DFT results

Pd₅Al₆ (C2/m, #12), neutral point defect V_Pd (site 1 of 3), 33-atom supercell, Al-rich conditions / vdW-DF-C09 (remark: doubtful: it includes the strain energy of another functional's geometry) / defect formation energy 0.58 eV